rhombohedral WSTe in R3m | PBE0@PBE | calculated electronic band gap 1.51 eV
trigonal Si$_3$Ge$_2$Sn in P3m1, under +1% of biaxial strain in the (0001) plane (on the ordered crystal's own axes) | HSE06 | calculated largest eigenvalue gap in the neighborhood of the Fermi level 0.724 eV | calculated energy gap between occupied and unoccupied states 0.724 eV